DFT results

At the SevenNet-0 (machine-learned potential) level, Pb₄Se₃Te₃Zn₂ [C2/m] shows an atomic volume of 29.8 Å³/atom.